formula; symmetry; system; theory; density of electronic states g(E) within roughly 0.4 eV on either side of the Fermi level [states/eV per atom]
LaAg6Al6; C2/m, monoclinic; neutral Al-on-Ag antisite (Al(Ag)) (site 1 of 3), 26-atom supercell; r2SCAN+SOC; 0.310